DFT results

bare Co(0001), surface Co atom (bonded to 9 Co, and to Al and Cl of the adsorbate; 0.1 Å above the adsorbate-free surface's top heavy atom) beside the adsorbed product of the step AlCl3 → AlCl2* + Cl*, coverage 1.19 per nm²
functional: r²SCAN ΔSCF on r²SCAN+rVV10 geometries
remark: its lab check passed, but had no case like this; the product may have lower forms; about the mean of a spin-split line
Co 2p3/2 CLS relative to the substrate component: -0.15 eV
initial-state term of ΔE$_B$(Co 2p3/2) relative to the substrate line: -0.17 eV
core-hole screening contribution to the Co 2p3/2 BE shift relative to the substrate signal: 0.02 eV